r2SCAN predicts that rhombohedral Mg5Zn(10-10) surface (#155) (9.2 Å film) has a workfunction of 3.70 eV. r2SCAN gives the (110) surface of VMo (Fd-3m) (4.3 Å film) a workfunction of 4.60 eV.